DFT results

formula	symmetry	method	remark	alloy formation enthalpy from the F-43m parent compounds ZnSe and BeSe [meV per atom]
cubic Be3ZnSe4	No. 215	PBEsol+D3(BJ)	doubtful: it includes the strain energy of another functional's geometry	6.365